First-principles data

Calculations on the gallium aluminum telluride Ga2AlTe3 (#12) with r²SCAN+rVV10 yield a calculated layer band gap of 1.69 eV and a calculated layer band gap with spin-orbit coupling of 1.64 eV. Calculations on Cl2 O2 Pb2 Zn1 (#12) with HSE yield a calculated layer band gap of 4.36 eV. Calculations on NiPSe3 (nickel phosphorus triselenide) (#148) with HSE yield a calculated layer band gap of 2.59 eV. Calculations on H2 Na1 P1 Se2 (#12) with HSE yield a calculated layer band gap of 3.79 eV. With HSE, we obtain for N3 O9 Tb1 (#14) (remark: 4f levels left out) a calculated layer band gap of 5.37 eV. With HSE, we obtain for TiCl3 (C2/c) a calculated layer band gap of 2.62 eV. With r²SCAN+rVV10, we obtain for CuGaF6 (C2/m) a calculated layer band gap of 2.13 eV and a calculated layer least direct gap of 2.15 eV. With r²SCAN+rVV10, we obtain for Cr1 P1 S3 Se1 (#12) a calculated layer band gap of 1.37 eV and a calculated layer least direct gap within one spin of 1.67 eV.